{"formula": "RbReO4", "sg": "I41/a", "case": "(101) surface, ending in Rb over O, from the bulk band edges", "xc": "r2SCAN meta-GGA", "ionization potential [eV]": 6.8}